RuH(PF₂)(PF₃)* dissociation into RuH(PF₃)* and PF₂* on Ru(0001)
functional: harmonic transition-state theory on optB88-vdW//rev-vdW-DF2
remark: the same calculation in rev-vdW-DF2 missed its lab check on barriers; the barrier may be too low, as DFT didn't follow the whole path; an earlier saddle may be higher
log10 of the forward rate constant in s⁻¹ (200 °C): 5.4
log10 of the forward rate constant in s⁻¹ (300 °C): 6.7
log10 of the forward rate constant in s⁻¹ (400 °C): 7.6

amorphous oxide with a metal composition of In:Ga:Zn = 1:3:6, O atom (bonded to 1 In and 2 Zn; 3.36 Å from the defect) at interstitial H (charge -1; as a hydroxyl; nearest metals Zn at 2.4 Å, Zn at 2.7 Å, In at 2.7 Å, In at 2.7 Å and In at 2.8 Å)
functional: DFT-r2SCAN
remark: not checked against measurements; a learned potential made the glass; metals trap two of the electrons, and in HSE06 such forms are almost never as stable as charge +1; includes a lasting rearrangement of the glass; without the cell's charged background, about 0.2 eV higher per unit of positive charge; with the core hole its sign may differ
initial-state O 1s binding-energy shift (relative to its element's mean in the defect-free film): -0.56 eV
initial-state O 1s binding-energy shift (relative to the same atom without the defect): 0.05 eV

CuCl₂(001) surface, reaction Cu* + 2 Cl* + PMe3(g) → Cu vacancy + CuCl2(PMe3)(g) at a top Cu atom (originally bonded to 4 Cl), 1.67 nm² supercell
functional: RPBE//r²SCAN+rVV10
remark: not checked against measurements; a lower magnetic state may exist; its electronic state is in doubt
overall reaction energy per atom removed: -0.10 eV

a-HfO₂/a-InGaZnO₄ stack, model's 5 O atoms bonded to one Ga, one In and one Zn in the amorphous InGaZnO4 in a stack
functional: PBEsol on HSE06 geometries
remark: atoms' shifts narrowly missed their lab check; one small model of the interface
mean initial-state O 1s binding-energy shift (relative to the mean line inside the amorphous InGaZnO4): -0.38 eV
lowest initial-state O 1s binding-energy shift (relative to the mean line inside the amorphous InGaZnO4): -0.72 eV
highest initial-state O 1s binding-energy shift (relative to the mean line inside the amorphous InGaZnO4): 0.00 eV

substitutional N at the O site in a-InGaZnO with In:Ga:Zn = 2:1:2, O site coordinated by one Zn (1.88 Å), one Ga (2.07 Å) and two In (2.16, 2.34 Å) in the pristine host, Fermi level at CBM, relative to ½N₂ and ½O₂
functional: HISS
remark: a learned potential made the glass; not checked against measurements, and a related check on crystals missed; one site in one model
formation energy (charge +1): 5.90 eV
formation energy (charge -1): 3.73 eV

bare C54-phase TiSi₂(001), surface Ti atom (bonded to 8 Si, and to F of the adsorbate; 0.2 Å above the adsorbate-free surface's top heavy atom) beside reacted octafluorocyclobutane (split into F (on Ti), C4F5 (on Ti) and 2 × F (on Si and Ti)), coverage = 0.64/nm2
functional: r²SCAN+rVV10
remark: the thin slab distorts; the surface is metastable, as it has a lower form; other products may be lower
shortest bond length Ti-Si: 2.62 Å
longest bond length Ti-Si: 2.90 Å
bond length Ti-F (to the adsorbate): 1.79 Å

the reaction NH3* + Cl* → NH2* + HCl* on Al-terminated Al3Ti(110)
functional: harmonic transition-state theory on rev-vdW-DF2
remark: this method missed its lab check on barriers; a lower minimum lies just before the saddle
log10 of the forward rate constant in s⁻¹ (200 °C, per site at unit coverages): -1.2
log10 of the forward rate constant in s⁻¹ (300 °C, per site at unit coverages): 1.0
log10 of the forward rate constant in s⁻¹ (400 °C, per site at unit coverages): 2.7

isolated system of one neutral lutetium atom and one neutral gold atom, lowest-energy spin-unrestricted solution found
functional: scalar-relativistic PBE0
remark: unlike r2SCAN's
net number of unpaired spins (0.45 Å apart): 0.00
net number of unpaired spins (0.6 Å apart): 2

eta2-CuAl (#12), (100) single crystal, transport along [010], fully diffuse surface scattering (p = 0)
functional: r²SCAN + a Boltzmann size-effect model
remark: not checked against measurements; its bulk resistivity comes from a calculation that missed its lab check
square-wire resistivity at 295 K (5 nm wide): 25.6 μΩ cm
square-wire resistivity at 295 K (10 nm wide): 14.8 μΩ cm
square-wire resistivity at 295 K (20 nm wide): 9.26 μΩ cm

Cl-covered RuAl(110) (CsCl structure type), 4.0 Cl atoms nm⁻², random deposition followed by annealing, 2 structures sampled and averaged, surface repeat unit of 101 Å²
functional: DFT-r2SCAN
remark: not checked against measurements
fraction of reflected electrons that keep their in-plane wavevector: 0.61
fraction of electrons reflected into another band: 0.37

cubic diamond (carbon), B interstitial defect, charge-state-specific ground-state geometry
functional: DD-r²SCAN
remark: a doubtful state
relaxation volume (charge 0): 11.4 Å³
slope of the formation energy with tensile biaxial strain in the (001) plane (charge 0, minimum over orientations): -724 meV/%
slope of the formation energy with tensile biaxial strain in the (001) plane (charge 0, maximum over orientations): -346 meV/%
slope of the formation energy with tensile strain under uniaxial stress along [110] (charge 0, minimum over orientations): -505 meV/%
slope of the formation energy with tensile strain under uniaxial stress along [110] (charge 0, maximum over orientations): -150 meV/%

the gas-phase dissociative electron attachment e⁻ + GaCl2(NSi2H6) → GaCl(NSi2H6)⁻ + Cl
functional: PBE0-D3(BJ)//ωB97X-D3(BJ)
remark: not checked against measurements
thermochemical threshold energy at 0 K: 1.37 eV

fluorine substituted on the oxygen site at the 180° domain wall on (100) in ferroelectric Pca2_1 HfO₂, with the tetragonal pattern reversed and the polar layers in register, charge +1, defect at (0.25, 0.75, 0.25) of the non-polar parent's cell, 3-fold O site, one defect per 51 Å² of wall
functional: LDA on r²SCAN+rVV10 geometries
remark: not checked against measurements; uncorrected for its images' field, which can attract the wall
size of its energy difference between the two domains: 0.000 eV

NO_ads on iridium (211)
functional: detailed balance with unit sticking on rev-vdW-DF2
remark: this method missed its lab check on binding energies
log10 of the desorption rate constant in s⁻¹ (200 °C): -14.3
log10 of the desorption rate constant in s⁻¹ (300 °C): -9.1
log10 of the desorption rate constant in s⁻¹ (400 °C): -5.4

interstitial O in amorphous InGaZnO₄ (cooling rate of 3 × 10¹² K/s), at a site where it rests at charge 0 as a peroxide ion, with O bonded to Ga at 1.98 Å, In at 2.39 Å, In at 2.48 Å, and O bonded to Zn at 2.09 Å, Zn at 2.12 Å, Ga at 2.13 Å, Fermi level at the conduction band minimum, against ½O2
functional: DFT-HSE06
remark: a learned potential made the glass; not checked against measurements, and a related check on crystals missed; one site in one model; includes a lasting rearrangement of the glass
formation energy (charge -2): -0.63 eV

alpha-germanium, complex formed by substitutional N and substitutional Si, spin state with total moment 0 μB for defect charge +1 and 1 μB for defect charge 0
functional: DD-r²SCAN + one-dimensional multiphonon theory with HSE06 coupling
remark: a lower electronic state was found; one charge would lose its carrier to a band; such values missed their lab check badly, and real capture can be far faster
direct multiphonon capture cross-section at 300 K (hole capture at charge 0): 1.2e-17 cm²